Calculated properties

When the band of the Si-O stretch of OH bonded to Hf and Si (one mode per cell) at the reacting site after the step Hf-O-H* + SiH3(NiPr2) → Hf-O-SiH3* + HNiPr2 (earlier: HfCl4 binds at O-H and loses Cl as HCl, then H2O replaces the grafted group's Cl with OH, releasing HCl (three times)) on α-cristobalite SiO2(101) with 4.9 single silanols per nm² (1.6 nm² cell) is calculated with rev-vdW-DF2 (remark: the product may have lower forms), the bond length averaged over the stretching bonds is 1.682 Å.